Computed values

crystal  space group  system  method  ionization potential [eV]  experiment
ordered Hf0.5Zr0.5O2  Pc, monoclinic  (010) surface, slab thickness = 15.7 Å  GGA-PBE  7.44  -
SiO2  C222_1, orthorhombic  (110) surface, slab thickness = 12.9 Å  LDA  7.10  SiO2 (amorphous): ionisation energy = 9.4 eV
ordered Cd0.5Hg0.5S  Pmn2_1, orthorhombic  (100) surface, slab thickness = 6.2 Å  RPBE  5.81  -
AlGa2As3  Imm2, orthorhombic  (010) surface, slab thickness = 6.0 Å  GGA-PBEsol  5.24  -